Q: What does r2SCAN+rVV10 give for HfTe<sub>2</sub> (P6<sub>3</sub>mc)?
A: The bulk modulus is 26 GPa.